According to r²SCAN+rVV10, trigonal Nb-Mo compound Nb3Mo2 in P-3m1 has a volume of 17 Å³/atom.
At the r2SCAN level, monoclinic zinc titanium niobium oxide (ZnTiNb2O8) in C2/c shows a volume of 11 Å³/atom.
According to r²SCAN+D4, Bi4GeS4 in P-3m1 has a volume of 27 Å³/atom.
According to HSEsol, orthorhombic LuLaO3 has a volume of 14 Å³/atom.